DFT results

At the optB86b-vdW level, CaY2SnO6 in R3 shows an average electron effective mass of 0.48 m_e.

At the SevenNet-l3i5 (machine-learned potential) level, PbSnSeS in Pmm2 (ε_biax = +3% in the (100) plane) (remark: without LO-TO splitting) shows a highest phonon wavenumber at q = 0 (without LO–TO splitting) of 206 1/cm.